Simulation summary

We ran r²SCAN on BaCaGa4O8 (space group P-31m) and found that its Fröhlich α (electrons) is 3.68, its electron polaron binding energy is 129 meV, its conduction-band polaron mass is 0.82 m_e and its average ħω_LO is 33 meV.

When Y(HCO2)3 (space group R3m, no. 160) is calculated with HSE06, the ε_∞ is 2.86, the refractive index n is 1.69, the birefringence δ is 0.014, the normal-incidence reflectance below the band gap is 0.066 and the optical polarizability is 11.2 Å³ per formula unit.

We ran r2SCAN+SOC on mobile holes (h⁺) in Na3SnSi3O9F (space group C2/m, no. 12) (remark: The holes are so heavy that they may hop rather than move in bands, which the calculation assumes) and found that its highest power factor normalised by the relaxation time at room temperature is 5.4 ×10¹⁰ W/(m K² s), its highest power factor normalised by the relaxation time at 600 K is 6.1 ×10¹⁰ W/(m K² s) and its highest power factor normalised by the relaxation time at 900 K is 6.6 ×10¹⁰ W/(m K² s).

We ran r2SCAN+U on MnSb2O6 (space group P-31m, no. 162) (temperature: 300 K) and found that its cubic-to-harmonic force ratio in percent at classical thermal displacements is 13, its four-phonon percentage of the total scattering rate of heat-carrying phonons is 5 and its 100 × κ_C/(κ_P + κ_C) is 2.